Simulation summary

rhombohedral LaAcAs2 in R-3m; r2SCAN+rVV10 shifted to the HSE06 gap; long-wavelength refractive index 3.91; ε_inf 15.3; index of refraction n for 589 nm light 3.22; double refraction at long wavelengths 0.029; birefringence at a wavelength of 589 nm 0.011; threshold energy for direct absorption of 1 per micrometer 0.58 eV
monoclinic Ba3Al2P4 in C2/c; r2SCAN+rVV10 shifted to the HSE06 gap; long-wavelength refractive index 2.80; ε_inf 7.86; index of refraction n for 589 nm light 3.37; double refraction at long wavelengths 0.091; birefringence at a wavelength of 589 nm 0.254; threshold energy for direct absorption of 1 per micrometer 2.10 eV